[r2SCAN] Nb6WGa (Pm-3): minimum Nb–Nb interatomic distance = 2.54 angstrom, shortest Nb–W distance = 2.89 angstrom, shortest Nb–Ga distance = 2.91 angstrom
[r2SCAN+U] AgCrP2O8 (P-1): shortest P–O distance = 1.52 angstrom, shortest Cr–O distance = 1.83 angstrom, shortest Ag–O distance = 2.11 angstrom
[r2SCAN] Ti5Si2Sb (I4/mcm): minimum Si–Si interatomic distance = 2.45 angstrom, shortest Ti–Si distance = 2.56 angstrom, shortest Ti–Sb distance = 2.79 angstrom
[r2SCAN+rVV10] Rb3Ag3MgCl8 (R-3m): shortest Mg–Cl distance = 2.54 angstrom, shortest Ag–Cl distance = 2.74 angstrom, shortest Rb–Cl distance = 3.19 angstrom
[r2SCAN] tantalum iridium silicide (TaIrSi) (Pnma): shortest Ir–Si distance = 2.39 angstrom, shortest Ta–Si distance = 2.66 angstrom
[r2SCAN] Y-Pt-Ga compound Y2Pt3Ga5 (Cmc2_1): shortest Pt–Ga distance = 2.53 angstrom, shortest Y–Pt distance = 2.85 angstrom, shortest Y–Ga distance = 2.98 angstrom
[r2SCAN+U+rVV10] thallium iron bromide (TlFe2Br6) (C2): shortest Fe–Br distance = 2.32 angstrom, shortest Tl–Br distance = 3.15 angstrom
[r2SCAN+rVV10] Ca-Zn-Bi compound CaZnBi (C2/m): minimum Zn–Zn interatomic distance = 2.49 angstrom, shortest Zn–Bi distance = 2.82 angstrom, shortest Ca–Zn distance = 3.13 angstrom